First-principles data

Calculations on Ca2BN2Cl [R-3m] with HSE06 hybrid DFT yield a formation energy of -1.59 eV atom⁻¹.
Calculations on LuAgCu4S4 [P2/m] with HSE06 hybrid DFT yield a formation energy of -0.75 eV atom⁻¹.
With r2SCAN meta-GGA, we obtain for ReIrB2 [P-6m2] a formation energy of -0.26 eV atom⁻¹.
Calculations on BiCuF6 [P21/c] with r2SCAN meta-GGA yield a formation energy of -2.10 eV atom⁻¹.
With r2SCAN meta-GGA, we obtain for V5W7Os4 [P2] a formation energy of -0.18 eV atom⁻¹.
With r²SCAN+rVV10, we obtain for NaCu5S3 [P6322] a formation energy of -0.44 eV atom⁻¹.
As measured, ThO2 (Fm-3m) has a formation enthalpy of -291.6 kcal/mol (298 K). Calculations on ThO2 [P42/mnm] with r2SCAN meta-GGA yield a formation energy of -3.96 eV atom⁻¹.
Calculations on K3MoAsF5 [C2/m] with r²SCAN+U yield a formation energy of -2.46 eV atom⁻¹.
Calculations on BaAu4Ga4 [P4/mbm] (no spin) with r2SCAN meta-GGA yield a formation energy of -0.45 eV atom⁻¹.
Calculations on Cu3O4 [P21/c] with HSE06 hybrid DFT yield a formation energy of -0.40 eV atom⁻¹.
Calculations on Li2CuAlP2 [P-4m2] with r2SCAN meta-GGA yield a formation energy of -0.63 eV atom⁻¹.
Calculations on Cs2Mo3As3 [P-6m2] with r²SCAN+rVV10 yield a formation energy of -0.44 eV atom⁻¹.